Simulation summary

- Al₃Lu [Pm3̄m], Al vacancy (V_Al): r2SCAN + dilute-defect thermodynamics (remark: this method missed its lab check on diffusion in compounds) effective defect formation energy E_f,eff from the local Arrhenius slope of concentration at 300 °C, stoichiometric compound 1.31 eV, apparent activation energy of defect formation at 300 °C for a 0.2 at.% Al excess 1.75 eV, apparent activation energy of defect formation at 300 °C for a 0.2 at.% Lu excess 0.75 eV
- PdAl [P2₁3], Al substituting for Pd and paired with an Pd self-interstitial, minimum-energy arrangement from the configurations searched: RPBE + dilute-defect thermodynamics (remark: not checked against measurements) effective defect formation energy E_f,eff from the local Arrhenius slope of concentration at 300 °C, stoichiometric compound 3.41 eV, apparent activation energy of defect formation at 300 °C for a 0.2 at.% Al excess 2.69 eV, apparent activation energy of defect formation at 300 °C for a 0.2 at.% Pd excess 4.13 eV
- Ni₂Al₃ [P3̄m1], Ni-on-Al antisite defect (Ni_Al), site symmetry 3m., multiplicity 2: RPBE + dilute-defect thermodynamics (remark: not checked against measurements) effective defect formation energy E_f,eff from the local Arrhenius slope of concentration at 300 °C, stoichiometric compound 2.28 eV, apparent activation energy of defect formation at 300 °C for a 0.2 at.% Al excess 2.80 eV, apparent activation energy of defect formation at 300 °C for a 0.2 at.% Ni excess 1.41 eV
- Re₂Al [I4/mmm], Re-on-Al antisite defect (Re_Al): PBEsol + dilute-defect thermodynamics (remark: not checked against measurements) effective defect formation energy E_f,eff from the local Arrhenius slope of concentration at 300 °C, stoichiometric compound 1.41 eV, apparent activation energy of defect formation at 300 °C for a 0.2 at.% Al excess 2.82 eV, apparent activation energy of defect formation at 300 °C for a 0.2 at.% Re excess 0.00 eV
- Os₂Al₃ [I4/mmm], Os substituting for Al and paired with an Al self-interstitial, minimum-energy arrangement from the configurations searched: r2SCAN + dilute-defect thermodynamics (remark: not checked against measurements; uses lower magnetic states in which it wasn't relaxed) effective defect formation energy E_f,eff from the local Arrhenius slope of concentration at 300 °C, stoichiometric compound 6.70 eV, apparent activation energy of defect formation at 300 °C for a 0.2 at.% Al excess 7.50 eV, apparent activation energy of defect formation at 300 °C for a 0.2 at.% Os excess 5.90 eV
- Zr₄Al₃ [P6/mmm], Zr-on-Al antisite defect (Zr_Al): PBEsol + dilute-defect thermodynamics (remark: not checked against measurements) effective defect formation energy E_f,eff from the local Arrhenius slope of concentration at 300 °C, stoichiometric compound 1.42 eV, apparent activation energy of defect formation at 300 °C for a 0.2 at.% Al excess 2.83 eV, apparent activation energy of defect formation at 300 °C for a 0.2 at.% Zr excess 0.00 eV
- LuSi [Cmcm], Lu self-interstitial (Luᵢ), lowest-energy non-dumbbell interstitial found, in an open site: RPBE + dilute-defect thermodynamics (remark: not checked against measurements) effective defect formation energy E_f,eff from the local Arrhenius slope of concentration at 300 °C, stoichiometric compound 6.71 eV, apparent activation energy of defect formation at 300 °C for a 0.2 at.% Lu excess 4.86 eV, apparent activation energy of defect formation at 300 °C for a 0.2 at.% Si excess 7.94 eV
- OsSi [Pm3̄m], Si-on-Os antisite defect (Si_Os): RPBE + dilute-defect thermodynamics (remark: not checked against measurements; uses lower magnetic states in which it wasn't relaxed) effective defect formation energy E_f,eff from the local Arrhenius slope of concentration at 300 °C, stoichiometric compound 2.72 eV, apparent activation energy of defect formation at 300 °C for a 0.2 at.% Os excess 4.65 eV, apparent activation energy of defect formation at 300 °C for a 0.2 at.% Si excess 0.79 eV